Simulation summary

Q: What does transition-state theory on rev-vdW-DF2//r2SCAN+rVV10 give for tetrakis(dimethylamido)molybdenum adsorbed on a full inhibitor layer of acetic acid (bound by AcOH + NH2* → C2H3O2* + NH3; 4.3 per nm²) on non-crystalline Si$_3$N$_4$ with 4.3 surface NH$_2$ and 4.3 surface NH per square nanometer (10 Pa gas pressure, 1.16 nm² cell) (remark: not checked against measurements; one patch of a glass that a learned potential made; the slab has a lower form; with estimated vibrations)?
A: The log10 θ$_{eq}$ of the intact molecule at 250 °C, neglecting reactions is -9.8.